According to HSE06, the Sn–vacancy complex (SnZn–VZn) in OZn (most favourable atomic arrangement for each defect charge) (remark: energies and stresses disagree on it; not checked against measurements) has a pressure coefficient of the (+1/0) charge transition level with respect to the valence band edge of -18 meV/GPa and a d[EC − ε(+1/0)]/dP of 34 meV/GPa.
At the DD-r2SCAN level, the Mg–Sr complex (MgAl–SrLa) in rhombohedral AlLaO3 (#167) (most favourable atomic arrangement for each defect charge) (remark: rough, as the host's stress is far from linear; the pair may not be bound; not checked against measurements) shows a pressure coefficient of the (0/-2) charge transition level with respect to the valence band edge of -12 meV/GPa and a d[EC − ε(0/-2)]/dP of 4 meV/GPa.
At the HSE06 level, Hf on La's site next to a vacancy of La in hexagonal La2O3 (P-3m1) (in its lowest form at each charge) (remark: an unsure charge correction; not checked against measurements) shows a pressure coefficient of the (-2/-3) charge transition level with respect to the valence band edge of 2 meV/GPa and a d[EC − ε(-2/-3)]/dP of 3 meV/GPa.